r2SCAN+rVV10 gives a surface Al atom (bonded to 8 Al, and to O of the adsorbate; level with the adsorbate-free surface's top heavy atom; one of 2 alike) beside the adsorbed product of the step MoO2Cl2 → MoOCl2* + O* on pristine aluminum (111) substrate (areal coverage of 0.91 per square nanometer) (remark: the product may have lower forms) a d$_{min}$(Al–Al) of 2.79 Å, a d$_{max}$(Al–Al) of 2.87 Å and a r(Al_surf–O_ads) of 1.84 Å.